First-principles data

According to PBE0-D3(BJ)//ωB97X-D3(BJ), the gas-phase dissociative electron attachment e⁻ + GeMe3(CH2tBu) → GeMe3⁻ + CH2tBu (remark: not checked against measurements) has a 0 K thermochemical threshold energy of 2.08 eV.

According to ωB97M-V//ωB97X-D3(BJ), the gas-phase dissociative ionization e⁻ + SiH2(NHtBu)2 → SiH2(NHtBu) + NHtBu⁺ (rearranged) + 2 e⁻ (remark: not checked against measurements) has a 0 K thermochemical threshold energy of 9.27 eV.

At the r2SCAN-D4//ωB97X-D3(BJ) level, the gas-phase dissociative electron attachment e⁻ + Si(OH)(OMe)3 → Si(OMe)3⁻ + OH (remark: not checked against measurements) shows a 0 K thermochemical threshold energy of 4.40 eV.

According to CCSD(T)//ωB97X-D3(BJ), dissociative ionization of gas-phase NbOCl by electron impact to give NbO⁺ + Cl + 2e⁻ (remark: not checked against measurements; some of this molecule's thresholds have a large triples correction) has a 0 K thermochemical threshold energy of 11.62 eV.

According to PBE0-D3(BJ)//ωB97X-D3(BJ), the appearance of I⁺ from gaseous CHI under electron impact (co-products: CH + 2 e⁻) (remark: a ground state's spin is unsure) has a 0 K thermochemical threshold energy of 13.17 eV.

At the r2SCAN-D4//ωB97X-D3(BJ) level, the gas-phase dissociative ionization e⁻ + Ti(CF3)(OMe)3 → Ti(CF3)(OMe)2 + OCH3⁺ (rearranged) + 2 e⁻ (remark: not checked against measurements) shows a 0 K thermochemical threshold energy of 11.64 eV.

According to ωB97M-V//ωB97X-D3(BJ), the gas-phase dissociative ionization e⁻ + MeCH=NH → HCNH + CH3⁺ + 2 e⁻ (parent molecule: ethanimine) has a 0 K thermochemical threshold energy of 13.58 eV.

According to ωB97M-V//ωB97X-D3(BJ), dissociative electron capture by gaseous InBr₂ to give InBr⁻ and atomic bromine (remark: not checked against measurements) has a 0 K thermochemical threshold energy of 0.85 eV.

According to ωB97M-V//ωB97X-D3(BJ), the gas-phase dissociative ionization e⁻ + GaMe2(iBu) → GaMe(iBu)⁺ + CH3 + 2 e⁻ (remark: not checked against measurements) has a 0 K thermochemical threshold energy of 8.85 eV.

According to r2SCAN-D4//ωB97X-D3(BJ), dissociative electron capture by gaseous C₂F₅Br to give CF₃CFBr⁻ and atomic fluorine (parent molecule: bromopentafluoroethane) (remark: not checked against measurements) has a 0 K thermochemical threshold energy of 2.81 eV.

According to B2GP-PLYP-D3(BJ)//ωB97X-D3(BJ), the gas-phase dissociative electron attachment e⁻ + NEtMe → NEt + CH3⁻ (parent molecule: ethylmethylaminyl radical) (remark: not checked against measurements) has a 0 K thermochemical threshold energy of 3.09 eV.

According to r2SCAN-D4//ωB97X-D3(BJ), dissociative electron capture by gaseous MoOF to give MoO⁻ and atomic fluorine (remark: not checked against measurements; a ground state's spin is unsure) has a 0 K thermochemical threshold energy of 5.12 eV.

At the r2SCAN-D4//ωB97X-D3(BJ) level, the electron-induced heterolytic cleavage SiH₂FBr → SiHFBr⁺ + H⁻ in the gas phase (remark: not checked against measurements) shows a 0 K thermochemical threshold energy of 11.11 eV.

According to CCSD(T)//ωB97X-D3(BJ), the appearance of F⁺ from gaseous TaHF₄ under electron impact (co-products: TaHF₃ + 2 e⁻) (remark: not checked against measurements) has a 0 K thermochemical threshold energy of 23.40 eV.

At the r2SCAN-D4//ωB97X-D3(BJ) level, the dissociative attachment process e + InCl(OH₂) → Cl⁻ + In(OH₂) in the gas phase (remark: not checked against measurements) shows a 0 K thermochemical threshold energy of 1.09 eV.

According to r2SCAN-D4//ωB97X-D3(BJ), the gas-phase dissociative electron attachment e⁻ + InMeF2 → InF2⁻ + CH3 (remark: not checked against measurements) has a 0 K thermochemical threshold energy of -0.59 eV.

At the r2SCAN-D4//ωB97X-D3(BJ) level, the gas-phase dissociative ionization e⁻ + SbH2(tBu) → SbH(tBu) + H⁺ + 2 e⁻ (remark: not checked against measurements) shows a 0 K thermochemical threshold energy of 16.35 eV.

At the r2SCAN-D4//ωB97X-D3(BJ) level, the gas-phase ion-pair formation e⁻ + GePhCl3 → GePhCl2⁺ + Cl⁻ + e⁻ (remark: not checked against measurements) shows a 0 K thermochemical threshold energy of 7.56 eV.

At the PBE0-D3(BJ)//ωB97X-D3(BJ) level, the gas-phase dissociative ionization e⁻ + ZnEt(SiMe3) → ZnEt + SiMe3⁺ + 2 e⁻ (remark: not checked against measurements) shows a 0 K thermochemical threshold energy of 8.95 eV.

According to CCSD(T)//ωB97X-D3(BJ), the gas-phase ion-pair formation e⁻ + SiMe3(nPr) → SiMe2(nPr)⁺ + CH3⁻ + e⁻ (remark: not checked against measurements) has a 0 K thermochemical threshold energy of 9.97 eV.

According to r2SCAN-D4//ωB97X-D3(BJ), the gas-phase ion-pair formation e⁻ + SnH3(NEt2) → SnH3⁻ + NEt2⁺ (rearranged) + e⁻ (remark: not checked against measurements) has a 0 K thermochemical threshold energy of 5.64 eV.

At the CCSD(T)//ωB97X-D3(BJ) level, the gas-phase ion-pair formation e⁻ + Bi(vinyl)3 → Bi(vinyl)2⁺ + C2H3⁻ + e⁻ (remark: not checked against measurements) shows a 0 K thermochemical threshold energy of 8.74 eV.

At the r2SCAN-D4//ωB97X-D3(BJ) level, the gas-phase ion-pair formation e⁻ + TiCl(OMe)2 → Ti(OMe)2⁺ + Cl⁻ + e⁻ (remark: not checked against measurements) shows a 0 K thermochemical threshold energy of 7.78 eV.

At the ωB97M-V//ωB97X-D3(BJ) level, electron attachment to an isolated BH₂(NH₂) molecule with dissociation into neutral BH₂ and the NH₂⁻ anion (remark: not checked against measurements) shows a 0 K thermochemical threshold energy of 5.44 eV.